DFT results

Calculations on Si on a lattice site adjacent to a native C interstitial in cubic diamond (carbon) (charge +1, C1 but nearly Cs symmetry, local vibrational mode: the 3rd highest of 3, mostly of atoms other than the defect's C) with HSE06 at r2SCAN's lattice yield a harmonic wavenumber ν̃ of 1473 cm^-1.

With r2SCAN+rVV10//rev-vdW-DF2, we obtain for CH3CCHCCH3 adsorbed on the Al-terminated Ni2Al3(10-11) surface (remark: the same calculation in rev-vdW-DF2 missed its lab check) a formation energy ΔEf with respect to gaseous CH4 and H2 of 4.25 eV.